Simulation summary

At the r²SCAN level, YAuO (P4/nmm) shows a σ_abs/V for a small spherical nanoparticle in water at λ = 400–700 nm of 19 μm²/μm³ and a σ_abs/V for a small spherical nanoparticle in water at λ = 700–1350 nm of 3.2 μm²/μm³. According to r²SCAN, NiAl2Si2 (Immm) has a σ_abs/V for a small spherical nanoparticle in water at λ = 400–700 nm of 12 μm²/μm³ and a σ_abs/V for a small spherical nanoparticle in water at λ = 700–1350 nm of 6.2 μm²/μm³. At the r²SCAN level, WFe4Ir (F-43m) shows a σ_abs/V for a small spherical nanoparticle in water at λ = 400–700 nm of 10 μm²/μm³ and a σ_abs/V for a small spherical nanoparticle in water at λ = 700–1350 nm of 3.5 μm²/μm³. According to r²SCAN, Mn2Pd6B (P4/mmm) has a σ_abs/V for a small spherical nanoparticle in water at λ = 400–700 nm of 17 μm²/μm³ and a σ_abs/V for a small spherical nanoparticle in water at λ = 700–1350 nm of 3.6 μm²/μm³.